Si0.5Ge0.5(100)-(2×1), with one H on each dimer atom, reaction Si-H* + SiCl4 → Si-Cl* + SiHCl3, 1.22 nm² cell, gas at 10 Pa
functional: transition-state theory on rev-vdW-DF2//r²SCAN+rVV10
remark: this method missed its lab check on sticking probabilities; one random arrangement of the alloy; with estimated vibrations
log10 of the rate constant from the adsorbed state in s⁻¹ at 250 °C: -2.0

bare Pt(111), reaction Hf(OiPr)4 → Hf(OiPr)3* + OiPr* (Hf(OiPr)4 = tetraisopropoxohafnium), 1.67 nm² cell, gas at 10 Pa
functional: transition-state theory on rev-vdW-DF2//r²SCAN+rVV10
remark: this method missed its lab check on sticking probabilities; its electronic state is in doubt; the saddle may be that of another motion; with estimated vibrations
log10 of the rate constant from the adsorbed state in s⁻¹ at 250 °C: 7.4

β-Si3N4(0001) (surface groups per nm²: 6.0 Si-H, 6.0 NH), reaction Si-H* + HfCp(NMe2)3 → Si-NMe2* + HfH(C5H5)(NMe2)2 (HfCp(NMe2)3 = (cyclopentadienyl)tris(dimethylamido)hafnium), at a gas pressure of 10 Pa, in a 1.50 nm² simulation cell
functional: transition-state theory on rev-vdW-DF2//r²SCAN+rVV10
remark: this method missed its lab check on sticking probabilities; with estimated vibrations
log10 of the rate constant from the adsorbed state in s⁻¹ at 250 °C: -7.5

amorphous SiO2 with 4.1 OH per nm², reaction O-[C3H9Si]* + Mn(iPr-amd)2 → O-Mn(iPr-amd)* + [C3H9Si]iPr-amd (Mn(iPr-amd)2 = bis(N,N'-diisopropylacetamidinato)manganese) at a full inhibitor layer of (dimethylamino)trimethylsilane (bound by SiMe3(NMe2) + H* → SiC3H9* + C2H7N; 2.8 per nm²), less one molecule per cell,, 1.45 nm² cell, gas at 10 Pa
functional: transition-state theory on rev-vdW-DF2//r²SCAN+rVV10
remark: not checked against measurements; a higher saddle may lie on the way; an unconfirmed saddle; crowded by its periodic images; one patch of a glass that a learned potential made; the slab has a lower form; with estimated vibrations
log10 of the rate constant from the adsorbed state in s⁻¹ at 250 °C: -19.2

amorphous HfO2 surface bearing 6.7 OH groups per nm², reaction O-[C2H6ClSi]* + HfCl4 → O-HfCl3* + [C2H6ClSi]Cl at a full inhibitor layer of dichlorodimethylsilane (bound by SiMe2Cl2 + H* → SiC2H6Cl* + HCl; 3.3 per nm²), at a gas pressure of 10 Pa, in a 1.19 nm² simulation cell
functional: transition-state theory on ωB97M-V//r²SCAN+rVV10
remark: not checked against measurements; from a constrained structure, not a true saddle; one patch of a glass that a learned potential made; with estimated vibrations
log10 of the rate constant from the adsorbed state in s⁻¹ at 250 °C: -9.8

Co native oxide surface model: wurtzite CoO(0001), 5.7 OH/nm², all bridging, reaction [C4H9S]* + MoO2Cl2 → Cl* + [C4H9S]MoO2Cl at a full inhibitor layer of butanethiol (bound by BuSH + OH* → C4H9S* + H2O; 5.7 per nm²), less one molecule per cell,, at a gas pressure of 10 Pa, in a 1.40 nm² simulation cell
functional: transition-state theory on HSE06-D3(BJ)//r²SCAN+rVV10
remark: not checked against measurements; from a constrained structure, not a true saddle; its electronic state is in doubt; the top may be a constrained point on the way into the layer; with estimated vibrations
log10 of the rate constant from the adsorbed state in s⁻¹ at 400 °C: 5.2

clean TiN(100), reaction CCTBA → Co2(CO)6* + C6H10* (CCTBA = dicobalt hexacarbonyl tert-butylacetylene) at a full inhibitor layer of aniline (bound by aniline → C6H6N* + ½ H2; 4.5 per nm²), at a gas pressure of 10 Pa, in a 1.78 nm² simulation cell
functional: transition-state theory on optB88-vdW//r²SCAN+rVV10
remark: not checked against measurements; a surface atom is drawn up, over an unknown barrier; from a constrained structure, not a true saddle; its electronic state is in doubt; the inhibitors move aside, over an unknown barrier; with estimated vibrations
log10 of the rate constant from the adsorbed state in s⁻¹ at 250 °C: -38.9

bare Cu(111) slab, reaction Rh(acac)3 → Rh(acac)2* + acac* (Rh(acac)3 = tris(acetylacetonato)rhodium), at a gas pressure of 10 Pa, in a 1.48 nm² simulation cell
functional: transition-state theory on optB88-vdW//r²SCAN+rVV10
remark: r2SCAN+rVV10 missed its lab check on sticking probabilities; a lower, reacted state exists; with estimated vibrations
log10 of the rate constant from the adsorbed state in s⁻¹ at 250 °C: 3.2

Si(110), with one H on each top Si atom, reaction MoOCl4 → MoOCl3* + Cl* (opening one of the surface's Si-Si bonds), 1.25 nm² cell, gas at 10 Pa
functional: transition-state theory on HSE06-D3(BJ)//r²SCAN+rVV10
remark: r2SCAN+rVV10 missed its lab check on sticking probabilities; a higher saddle may lie on the way; a spin crossing wasn't calculated; an approximate top, which may be no true saddle; an electron probably moves on adsorption; its electronic state is in doubt
log10 of the rate constant from the adsorbed state in s⁻¹ at 250 °C: -1.5

product state of Mo(cht)(CO)3 → Mo(cht)(CO)2* + CO on amorphous Ta2O5 with 4.7 OH per nm², reaction Mo(cht)(CO)2* + H2 → Mo(cht)(CO)(H2)* + CO, at a gas pressure of 10 Pa, in a 1.27 nm² simulation cell
functional: transition-state theory on optB88-vdW//r²SCAN+rVV10
remark: not checked against measurements; one patch of a glass that a learned potential made; the ligand could probably leave far faster unaided; the slab has a lower form; with estimated vibrations
log10 of the rate constant from the adsorbed state in s⁻¹ at 250 °C: -1.6

bare W(110) slab, reaction Mo(cht)(CO)3 → C10H7MoO3* + H* (by C-H scission; Mo(cht)(CO)3 = tricarbonyl(cycloheptatriene)molybdenum) at a full inhibitor layer of pyridine (bound by pyridine → C5H4N* + ½ H2; 4.7 per nm²), at a gas pressure of 10 Pa, in a 1.48 nm² simulation cell
functional: transition-state theory on rev-vdW-DF2//r²SCAN+rVV10
remark: not checked against measurements; the inhibitors move aside, over an unknown barrier; the reference layer relaxed to a lower form; with estimated vibrations
log10 of the rate constant from the adsorbed state in s⁻¹ at 250 °C: -16.8

bare Mo(110) slab, reaction [C12H28NSi]* + MoCl5 → Cl* + [C12H28NSi]MoCl4* at a full inhibitor layer of (dimethylamino)dimethyl(octyl)silane (bound by SiMe2(nOct)(NMe2) → SiC12H28N* + ½ H2; 2.6 per nm²), at a gas pressure of 10 Pa, in a 1.54 nm² simulation cell
functional: transition-state theory on optB88-vdW//r²SCAN+rVV10
remark: not checked against measurements; each molecule is taken to wait as the bound ion; from a constrained structure, not a true saddle; the adsorbed precursor is ionized, so this holds only at about one per cell; the top may be a constrained point on the way into the layer; with estimated vibrations
log10 of the rate constant from the adsorbed state in s⁻¹ at 400 °C: -2.4